crystal, space group, functional, result
Ca₃SnSe₄, "Pmmm, #47", LDA, harmonic mean of the directional hole effective masses 0.232 mₑ
filled skutterudite CaFe₄Sb₁₂, -, r2SCAN, average DOS within approximately ±0.4 eV of the Fermi level 0.365 states/eV per atom; spin polarisation near the Fermi level -82.46 %; maximum site-projected spin moment 0.796 μB
SnCSi, "C2/m, #12", PET-OMat-S (machine-learned potential), heat of formation 0.48 eV/atom
AgCaAlAs₂, "Pmmm, #47", PBE+D4, heat of formation -0.05 eV/atom